First-principles data

With HSE, we obtain for natrite (soda ash) a magnetic moment of 0.00 μB/atom.